First-principles data

We ran r2SCAN meta-GGA on AlTi₄N₃ MAX phase and found that its average on-site force constant of Al is 111 N/m, its average on-site force constant of Ti is 258 N/m and its average on-site force constant of N is 262 N/m. When Ag6GeO4(SeO4) [I41/amd] is calculated with r2SCAN meta-GGA, the rms displacement of Ag along c at 298 K is 0.119 angstrom, the rms displacement of Ag perpendicular to c at 298 K is 0.119 angstrom, the rms displacement of Ge along c at 298 K is 0.089 angstrom, the rms displacement of Ge perpendicular to c at 298 K is 0.088 angstrom, the rms displacement of Se along c at 298 K is 0.093 angstrom and the rms displacement of Se perpendicular to c at 298 K is 0.091 angstrom. When CuCdAlTe3 [Cm] is calculated with r2SCAN+rVV10, the maximum phonon wavenumber is 341 cm^-1, the maximum ω_LO(Γ) is 341 cm^-1, the centroid of the phonon DOS is 139 cm^-1, the Debye temperature from the mean phonon frequency is 267 K, the largest gap in the vibrational density of states (VDOS) is 68 cm^-1 and the E_ZPE is 25.9 meV atom⁻¹. We ran r2SCAN+rVV10 on bismuth oxyfluoride [Pnma] (at 300 K) and found that its lattice thermal conductivity along the a axis is 1.5 W/m-K, its κ_L,b is 2.9 W/m-K and its phonon thermal conductivity parallel to c is 1.4 W/m-K. When lutetium hafnate [C2/m] (at 300 K) is calculated with r2SCAN meta-GGA, the phonon thermal conductivity (κ_ph) is 4.3 W/m-K, the lattice thermal conductivity without isotope scattering is 4.3 W/m-K, the κ_L at 100 nm grain size is 3.1 W/m-K, the thermal diffusivity of the lattice is 2.1 mm²/s, the constant-volume volumetric heat capacity ρc_v is 2.10 MJ/(m³ K) and the anharmonic linewidth/frequency (heat-capacity-weighted, %) is 4.1. We ran r2SCAN meta-GGA on Sr4Al6O12Se [I-43m] (at 300 K) and found that its median mean free path of heat carriers is 2.6 nm, its median heat-carrier speed is 2.6 km/s and its median relaxation time τ of the heat carriers is 1.2 ps. When electrons in defect chalcopyrite ZnGa2S4 [I-4] is calculated with HSE06+SOC, the maximum power factor per unit relaxation time (PF/τ) at room temperature is 2.3 ×10¹⁰ W/(m K² s), the maximum power factor per unit relaxation time (PF/τ) at 600 K is 8.9 ×10¹⁰ W/(m K² s) and the maximum power factor per unit relaxation time (PF/τ) at 900 K is 21 ×10¹⁰ W/(m K² s). We ran r2SCAN meta-GGA on samarium arsenate [I4₁/a] and found that its Fröhlich coupling constant α for electrons is 2.03, its binding energy of the electron polaron is 124 meV, its electron polaron effective mass is 0.70 mₑ, its hole Fröhlich parameter α_h is 5.84 and its average LO phonon energy is 59 meV. We ran r2SCAN+SOC on the barium gold oxide BaAu₂O₄ [I4₁/a] (remark: The holes are so heavy that they may hop rather than move in bands, which the calculation assumes) and found that its intrinsic Seebeck coefficient at 900 K is 144 μV K⁻¹. When Cs2Te2 [Pbam] is calculated with r2SCAN+rVV10, the root-mean-square displacement of Cs along one axis at 0 K is 0.050 angstrom and the root-mean-square displacement of Te along one axis at 0 K is 0.048 angstrom. When valence-band holes in ordered GaAs₀.₂₅P₀.₇₅ [P4̄3m] is calculated with r2SCAN+SOC, the S (600 K, doping 1e+18 cm⁻³) is 599 μV K⁻¹, the S (600 K, doping 1e+19 cm⁻³) is 402 μV K⁻¹, the S (600 K, doping 1e+20 cm⁻³) is 219 μV K⁻¹ and the S (600 K, doping 1e+21 cm⁻³) is 81 μV K⁻¹. When electrons in AgScV2O7 [C2] is calculated with HSE06+SOC, the S (600 K, doping 1e+18 cm⁻³) is -764 μV K⁻¹, the S (600 K, doping 1e+19 cm⁻³) is -566 μV K⁻¹, the S (600 K, doping 1e+20 cm⁻³) is -369 μV K⁻¹ and the S (600 K, doping 1e+21 cm⁻³) is -181 μV K⁻¹. We ran r2SCAN+SOC on the strontium zinc antimonide SrZn₂Sb₂ [P3̄m1] (remark: The undoped crystal's own electrons and holes change the coefficient by 10 μV/K or more up to 10²⁰ per cm³ at 300 K, up to 10²⁰ at 600 K and up to 10²⁰ at 900 K, and the second set's often at heavier doping and lower temperature too. Those values, of which some even have their sign reversed, hang on the overlap, and on giving electrons and holes the same relaxation time. r2SCAN can close a real gap. HSE06 gives these bands a gap of 0.13 eV) and found that its intrinsic Seebeck coefficient at room temperature is -36 μV K⁻¹, its intrinsic Seebeck coefficient at 600 K is -40 μV K⁻¹ and its intrinsic Seebeck coefficient at 900 K is -44 μV K⁻¹. When valence-band holes in α-magnesium chloride [R3̄m] is calculated with HSE06+SOC, the S (900 K, doping 1e+18 cm⁻³) is 774 μV K⁻¹, the S (900 K, doping 1e+19 cm⁻³) is 576 μV K⁻¹, the S (900 K, doping 1e+20 cm⁻³) is 380 μV K⁻¹ and the S (900 K, doping 1e+21 cm⁻³) is 199 μV K⁻¹. When Ag2HgGeTe2S2 [C2] is calculated with HSE06+SOC, the σ/τ in the direction of maximum conductivity at zero doping and T = 600 K is 0.0024 ×10¹⁸ per Ω m s, the σ/τ in the direction of maximum conductivity at zero doping and T = 900 K is 0.055 ×10¹⁸ per Ω m s, the undoped electrical conductivity over relaxation time along the second principal axis at 600 K is 0.0022 ×10¹⁸ per Ω m s, the undoped electrical conductivity over relaxation time along the second principal axis at 900 K is 0.050 ×10¹⁸ per Ω m s, the undoped σ/τ along the least conducting axis at 600 K is 0.0017 ×10¹⁸ per Ω m s and the undoped σ/τ along the least conducting axis at 900 K is 0.043 ×10¹⁸ per Ω m s. We ran r2SCAN meta-GGA on MgZnS2 [P-4m2] (at 600 K) and found that its median mean free path of heat carriers is 40 nm, its median heat-carrier speed is 2.9 km/s and its median relaxation time τ of the heat carriers is 12 ps. We ran HSE06 hybrid DFT on SrHfGeO₅ [C2/c] and found that its electronic part of the relative permittivity (ε_el) is 3.34, its n is 1.83, its n_max − n_min is 0.058, its sub-gap reflectivity R is 0.086 and its clamped-ion polarisability is 11.7 Å³ per formula unit. We ran r2SCAN meta-GGA on ZnNbO₃F [C2/m] and found that its specific heat c_v at 298 K is 0.520 J/g·K. We ran HSE06+SOC on electron carriers in calcium silver fluoride CaAg₆F₈ [R3̄] and found that its S (600 K, doping 1e+18 cm⁻³) is -507 μV K⁻¹, its S (600 K, doping 1e+19 cm⁻³) is -311 μV K⁻¹ and its S (600 K, doping 1e+20 cm⁻³) is -134 μV K⁻¹. When the rubidium copper vanadium sulfide RbCu₂VS₄ [Ama2] is calculated with r2SCAN meta-GGA, the 11 component of the elastic stiffness tensor in Voigt notation is 43.1 GPa, the 12 component of the elastic stiffness tensor in Voigt notation is 12.3 GPa, the 13 component of the elastic stiffness tensor in Voigt notation is 11.9 GPa, the 22 component of the elastic stiffness tensor in Voigt notation is 33.5 GPa, the 23 component of the elastic stiffness tensor in Voigt notation is 15.3 GPa and the 33 component of the elastic stiffness tensor in Voigt notation is 90.4 GPa. We ran r2SCAN meta-GGA on BaCu2S2 [Pnma] and found that its average linear TEC at T = 100 K is 17.0 ppm/°C, its average linear TEC at T = 200 K is 21.0 ppm/°C, its average linear TEC at room temperature is 23.0 ppm/°C, its average linear TEC at T = 400 K is 23.0 ppm/°C, its average linear TEC at T = 500 K is 23.0 ppm/°C and its average linear TEC at T = 700 K is 23.0 ppm/°C. When the lanthanum palladium phosphide LaPdP [P6₃/mmc] is calculated with r2SCAN meta-GGA, the percent change in lattice parameter a per 1% change in volume is 0.25 and the per cent change in c-axis length for a unit-cell volume change of 1 per cent is 0.50. When BaB₂C₂ [I4/mcm] (at 600 K) is calculated with r2SCAN meta-GGA, the ω at 50% κ_ph accumulation (100 nm grains) is 358 cm^-1 and the ω at 90% κ_ph accumulation (100 nm grains) is 684 cm^-1. We ran r2SCAN meta-GGA on 3C-silicon carbide (remark: signs depend on the cell's orientation) and found that its clamped-ion electro-optic coefficient r41 is -0.89 pm/V. When holes in stannite Cu2ZnSiS4 [I-42m] is calculated with r2SCAN+SOC, the maximum power factor per unit relaxation time (PF/τ) for Seebeck magnitudes ≥ 100 μV/K at room temperature is 13 ×10¹⁰ W/(m K² s). When the bismuth zinc oxide Bi₂ZnO₄ [C2/m] is calculated with r2SCAN meta-GGA, the nearest-neighbour bond length d(Zn–O) is 1.99 angstrom and the nearest-neighbour bond length d(Bi–O) is 2.14 angstrom. We ran HSE06+SOC on valence-band holes in Ag₄CdGe₂S₇ [Cc] and found that its S (900 K, doping 1e+18 cm⁻³) is 729 μV K⁻¹, its S (900 K, doping 1e+19 cm⁻³) is 531 μV K⁻¹, its S (900 K, doping 1e+20 cm⁻³) is 333 μV K⁻¹ and its S (900 K, doping 1e+21 cm⁻³) is 142 μV K⁻¹. When electron carriers in Ba₆TeSe₂S₃ [C2/m] is calculated with r2SCAN+SOC, the S (900 K, doping 1e+18 cm⁻³) is -641 μV K⁻¹, the S (900 K, doping 1e+19 cm⁻³) is -443 μV K⁻¹, the S (900 K, doping 1e+20 cm⁻³) is -250 μV K⁻¹ and the S (900 K, doping 1e+21 cm⁻³) is -87 μV K⁻¹. We ran r2SCAN meta-GGA on NaIO2F2 [Cmcm] and found that its average on-site force constant of Na is 51 N/m, its average on-site force constant of I is 649 N/m, its average on-site force constant of O is 249 N/m and its average on-site force constant of F is 91 N/m. When valence-band holes in strontium monofluorophosphate [P2₁/c] is calculated with r2SCAN+SOC (remark: The holes are so heavy that they may hop rather than move in bands, which the calculation assumes), the S (300 K, doping 1e+18 cm⁻³) is 768 μV K⁻¹, the S (300 K, doping 1e+19 cm⁻³) is 570 μV K⁻¹, the S (300 K, doping 1e+20 cm⁻³) is 372 μV K⁻¹ and the S (300 K, doping 1e+21 cm⁻³) is 177 μV K⁻¹. We ran r2SCAN meta-GGA on La₄Ge₃S₁₂ [R3c] and found that its average on-site force constant of La is 105 N/m, its average on-site force constant of Ge is 261 N/m and its average on-site force constant of S is 123 N/m. We ran HSE06 hybrid DFT on the barium bismuth oxide Ba₈Bi₄O₁₇ [Cm] and found that its electronic part of the relative permittivity (ε_el) is 4.57, its n is 2.14, its n_max − n_min is 0.078, its sub-gap reflectivity R is 0.132 and its clamped-ion polarisability is 67.9 Å³ per formula unit.